Simulation summary

crystal & case & functional & remark & height of the first electrode layer above the film's outermost cations [Å] & buckling of the first electrode layer [Å] & areal Bader charge density of the nearer half of the electrode [e/nm²] & ⟨q_Bader⟩ of the film's outermost O atoms [e] & greatest out-of-plane protrusion of the film's O atoms past its interfacial cation layer [Å] \\
\hline
shorted PbZr0.5Ti0.5O3-based FeCAP (P4mm phase, (001) orientation) with Pd(001) electrodes & 17 cation planes thick, ending in (Zr,Ti)O2, ordered alloy, fcc Pd strained to fit the film, abrupt single-domain model, at the interface that the polarization points toward & r2SCAN+rVV10 & not checked against measurements & 2.02 & 0.00 & -1.83 & -1.23 & -0.36 \\
shorted capacitor of polar (Pca21) Hf0.5Zr0.5O2 (001) on Ti-ended TiN(111) and under Pd(111) & 8 cation planes thick, ordered alloy, rock-salt TiN and fcc Pd strained to fit the film, abrupt single-domain model, polarization counted from cubic fluorite, polarized away from the top interface, at the interface that the polarization points away from & r2SCAN+rVV10 & not checked against measurements; the top electrode is strained by up to 5.4%; the film became distorted at an interface & 2.81 & 0.09 & 0.80 & -1.16 & 1.16 \\